Computed values

Q: What does WC give for GaCoZr (space group P-62m)?
A: The calculated bandgap energy is 0.0 eV.

Task: estimate the LDA result for Ti$_3$Br$_2$Cl$_4$ (space group P1) (remark: doubtful: it includes the strain energy of another functional's geometry).
Answer: formation energy per atom -1.8 eV/atom

Q: What does r2SCAN+SOC give for SnZrS$_4$ (space group Cm) (remark: doubtful: it includes the strain energy of another functional's geometry)?
A: The formation energy per atom is -1.1 eV/atom.

Task: estimate the rev-vdW-DF2 result for the neutral point defect V$_{\mathrm{Sc}}$ (site 3 of 3) in Ni$_4$PtSc$_5$ (space group P4/mmm) (40-atom cell).
Answer: density of states within about 0.4 eV of the Fermi energy 0.668 states/eV per atom

Q: What does SevenNet-0 (machine-learned potential) give for CuLuO$_3$ (space group R-3c)?
A: The formation energy per atom is -2.0 eV/atom.

Q: What does PET-OMat-S (machine-learned potential) give for Mg2GeSe4 (space group I-42m)?
A: The V/N is 28 A^3/atom.

Q: What does rigid-ion Morse (force field) give for rock-salt CaO (space group Fm-3m)?
A: The bulk modulus is 120 GPa.
As measured, it has a bulk modulus of 114 GPa.

Task: estimate the r²SCAN result for LaSc2Al2 (space group P4/mbm).
Answer: formation energy per atom -0.4 eV/atom